First-principles data

formula, space group, system, functional, remark, result
cubic TiW2Mn, F-43m, "Fe dopant on a Mn site (Fe_Mn), site fraction 1/8", r2SCAN, -, electronic DOS in a window of about ±0.4 eV centered on the Fermi energy 0.634 states/eV per atom
trigonal LiBaInCl6, P312, "neutral O interstitial defect (O_i), supercell size: 27 atoms", HSE06, -, computed widest DOS gap near the Fermi level EF 4.614 eV; computed HOMO-LUMO gap 4.614 eV
monoclinic InAl5N5P, Cm, "neutral H interstitial defect (H_i), 36-atom simulation cell, with respect to the elemental phases", HSE06, doubtful: it includes the strain energy of another functional's geometry, formation energy E_f 2.40 eV
TiFePd4, Cmmm, "neutral Pd-on-Fe antisite, 36-atom cell, from the pure elements", PBEsol, -, formation energy E_f -0.60 eV
monoclinic V3Rh7, C2/m, -, HSE06, -, computed band gap 0.00 eV
rhombohedral WMo, R3, "neutral missing Mo atom (v_Mo) (12-fold site), 32-atom cell, Mo-rich growth conditions", r2SCAN, -, formation energy E_f 3.78 eV
orthorhombic Ta5B2P, Fmmm, "neutral missing Ta atom (v_Ta) (4-fold site), supercell size: 32 atoms", TM, -, electronic DOS in a window of about ±0.4 eV centered on the Fermi energy 0.319 states/eV per atom
monoclinic Hf4ZrS5Se5, Cm, "ultrathin sheet, 1 monolayer", HSE06+D3, -, energy of cleavage 0.24 J m-2